{"compound": "F6 Mg1 Sr1 Zn1", "space_group": "P312", "method": "BEEF-vdW", "elastic-constant Debye temperature TD [K]": 379.7}
{"compound": "Ru6 Ta1 Ti1", "space_group": "P4/mmm", "system": "neutral Ru on the Ta site, 32-atom supercell", "method": "r2SCAN meta-GGA", "average outward breathing displacement of the defect's nearest neighbours [Å]": -0.055, "maximum host-atom displacement [Å]": 0.061}
{"compound": "As4 Ba3 P2 Sr3", "space_group": "P-62m", "system": "Y-on-Ba substitution, 1 of 9 replaced", "method": "HSE06 hybrid DFT", "calculated maximum bandgap in the neighbourhood of the Fermi energy [eV]": 0.682, "calculated HOMO-LUMO gap [eV]": 0.000}
{"compound": "ZrRhAs", "space_group": "F-43m", "system": "(110) surface, 6.4 Å film", "method": "HLE17", "work function φ [eV]": 4.38}
{"compound": "Ag1 Cu1 O2", "space_group": "P63/mmc", "system": "neutral vacant O site, relative to the pure elements, supercell of 32 atoms", "method": "r2SCAN+rVV10", "remark": "doubtful: it includes the strain energy of another functional's geometry", "formation energy [eV]": 1.96}
{"compound": "As4 Cd1 Ge2 Zn1", "space_group": "I-4", "method": "r2SCAN meta-GGA", "volume [Å³/atom]": 23.9}
{"compound": "TaPt2", "space_group": "Immm", "system": "(110) surface, 11.4 Å film", "method": "HSE06 hybrid DFT", "remark": "doubtful: it includes the strain energy of another functional's geometry", "γ_surf [J/m2]": 1.84}
{"compound": "PdTi2Ge2", "space_group": "P4/mbm", "system": "(100) surface, 6.4 Å film", "method": "DFT (PBEsol)", "work function φ [eV]": 3.84}
{"compound": "Al2 Ga1 P1 Sb2", "space_group": "Cm", "system": "Te-on-P substitution, 1 of 6 replaced", "method": "DFT (PBEsol)", "calculated maximum bandgap in the neighbourhood of the Fermi energy [eV]": 0.738, "calculated HOMO-LUMO gap [eV]": 0.000}
{"compound": "MnFe11Ir4", "space_group": "Pm-3m", "method": "r2SCAN meta-GGA", "magnetic moment [μ_B/atom]": 2.44}
{"compound": "Cl2 Se2 Th1", "space_group": "C2/m", "system": "two-dimensional structure, 1 monolayer", "method": "HSE06+D3(BJ)", "calculated minimum direct energy gap [eV]": 2.978}
{"compound": "Bi2 U1 (101)", "space_group": "P4/nmm", "system": "d_slab = 7.9 Å", "method": "rVV10", "remark": "not the ground state; doubtful", "work function φ [eV]": 4.64}
{"compound": "Cu1 Pt1 Sb1 (010)", "space_group": "Cmce", "system": "d_slab = 12.0 Å", "method": "HSE12s", "calculated Eg [eV]": 0.00}
{"compound": "Mn1 P1 Se4", "space_group": "C2/m", "method": "HSE12s", "magnetic moment [μ_B/atom]": 0.45}
{"compound": "In1 Pt3 Rh1 (001)", "space_group": "Cmcm", "system": "d_slab = 3.9 Å", "method": "HSE12", "work function φ [eV]": 4.98}
{"compound": "As1 In4 P3 (11-20)", "space_group": "P3m1", "system": "d_slab = 4.2 Å", "method": "SOGGA", "calculated Eg [eV]": 1.95}